Calculated properties

Al2V5C3 in R-3m, shear strain of +4.5% between the [1-100] and [11-20] directions | r2SCAN | theoretical band gap: 0.00 eV
ordered InP0.5As0.25Sb0.25 in P3m1 | GFN1-xTB (tight binding) (remark: without LO-TO splitting) | highest zone-center phonon frequency: 335 cm-1
MoZr8 in I4/mmm | PBEsol | volume: 21.1 Å³/atom
RhCo2Fe in Pnma | PBEsol | volume: 11.5 Å³/atom
NbNaS2 in P-6m2 | r2SCAN | bulk modulus: 83 GPa
V3NbMn4 in Pmmm | PBEsol | formation energy: -0.25 eV/atom
Au2Ag3 in R-3m | EAM (force field) | volume: 16.8 Å³/atom
CuCo9WTi in R3m, +0.75% uniaxial strain parallel to [1-100] | r2SCAN (remark: doubtful) | volume: 11.4 Å³/atom